With PBEsol, we obtain for Zn2NiPd3 in Cmmm, #65 an enthalpy of formation of -0.4 eV atom⁻¹. With r2SCAN, we obtain for BiKSSe in Cm, #8 (remark: doubtful: it includes the strain energy of another functional's geometry) an enthalpy of formation of -0.9 eV atom⁻¹. Calculations on Cu3CoMg2O6 in Pm, #6 with r2SCAN yield an enthalpy of formation of -1.5 eV atom⁻¹. With MS-PBEl, we obtain for a 2D sheet of TaHf2S5Te in Cm, #8 (1 layer) (remark: doubtful: it includes the strain energy of another functional's geometry) an enthalpy of formation of -1.2 eV atom⁻¹. Calculations on MnTlSbI6 in P312, #149 with PBEsol yield an enthalpy of formation of -0.6 eV atom⁻¹. Calculations on Ti4C3O in R-3m, #166 with r²SCAN+rVV10 (remark: doubtful: it includes the strain energy of another functional's geometry) yield an enthalpy of formation of -1.5 eV atom⁻¹. With r²SCAN+D3(BJ), we obtain for Pt2Sn3S10 in C2/m, #12 an enthalpy of formation of -0.6 eV atom⁻¹. With r2SCAN, we obtain for CrInO2 in R-3m, #166 an enthalpy of formation of -1.9 eV atom⁻¹. Calculations on In2Rb2Se3S in Pm, #6 with r2SCAN yield an enthalpy of formation of -1.0 eV atom⁻¹. Calculations on Ca2MgTl4Al2 in C2/m with r2SCAN yield an enthalpy of formation of -0.2 eV atom⁻¹. With r²SCAN+SOC, we obtain for PdNbTaS6 in Cm, #8 (remark: doubtful: it includes the strain energy of another functional's geometry) an enthalpy of formation of -1.0 eV atom⁻¹. With HSE06, we obtain for AgNi2Co3 in P-6m2, #187 (remark: doubtful: it includes the strain energy of another functional's geometry) an enthalpy of formation of 0.1 eV atom⁻¹. With HSE06+D3(BJ), we obtain for V2ZrHfS8 in C2/m, #12 (remark: doubtful: it includes the strain energy of another functional's geometry) an enthalpy of formation of -1.4 eV atom⁻¹. Calculations on ZnAl2Se4 in Fd-3m with GAM yield an enthalpy of formation of -0.3 eV atom⁻¹. With PET-OMat-S (machine-learned potential), we obtain for CuNi2RuFe2 in C2, #5 an enthalpy of formation of 0.1 eV atom⁻¹. Calculations on IrCs3F6 in C2/m, #12 with PBEsol yield an enthalpy of formation of -2.3 eV atom⁻¹.